First-principles data

With r2SCAN meta-GGA, we obtain for Sn_Hf–Cu_i in baddeleyite-type HfO2 (charge +1, atom: Cu with 4 O at 1.92 to 2.41 Å, 1 Sn at 2.54 Å and 3 Hf at 2.68 to 2.82 Å, part of the defect) a Bader charge of Cu (ground state) of 0.65 e. Calculations on a Cu atom (in C5H7CuO2; bonded to 2 O, and to O of the surface) of the adsorbed product of the step O-H* + Cu(acac)2 → O-Cu(acac)* + Hacac on α-cristobalite SiO2(101) with 4.9 Q³ silanols/nm² (adsorption density 0.61 nm⁻²) with r2SCAN on r2SCAN+rVV10 geometries (remark: the product may have lower forms) yield a Bader charge of Cu (ground state) of 1.17 e and a local spin moment of Cu (ground state) of 0.63 μB. With r2SCAN on r2SCAN+rVV10 geometries, we obtain for a surface Cu atom (bonded to 8 Cu, and to Sn of the adsorbate; level with the adsorbate-free surface's top heavy atom; one of 2 alike) beside reacted Sn(NMe2)4 (split into C6H18N3Sn (on Cu) and C2H6N (on Cu)) on clean (100) surface of copper (adsorption density 0.99 nm⁻²) (remark: other products may be lower) a Bader charge of Cu (ground state) of -0.06 e, a Bader charge of Cu (with the core hole, counting its charge) of 0.42 e and a range of the initial-state Cu 2p3/2 shifts over the like atoms (highest less lowest) of 0.10 eV.